DFT results

HISS run on Pt2FeNi2Si2 (#12), spins up-up-down finished: calculated band-gap energy = 0.00 eV
MACE-MPA-0 (machine-learned potential) run on Co6Cu (C2/m) finished: cell volume per atom = 11.1 Å³/atom
DFT (PBEsol) run on HfCoGe (#62), +1.5% biaxial strain in the (010) plane finished: cell volume per atom = 14.9 Å³/atom
r2SCAN meta-GGA run on TaWCr2C4 (C2/m), on the lattice of TaWV2C4 finished: net spin moment = 0.54 Bohr magnetons per atom
GLLB-SC run on Mg2MoO5 (#63) finished: direction-averaged hole mass mh (harmonic mean) = 2.022 m₀
DFT-LDA run on N2O (Pnma) (remark: doubtful) finished: effective mass of electrons = 2.20 m₀
DFT (PBEsol) run on RhAg3Cu4 (#10) (remark: without LO-TO splitting) finished: highest optical phonon frequency at Γ = 258 1/cm
DFT-LDA run on AmBi (#166) finished: ΔHf = -0.61 eV atom⁻¹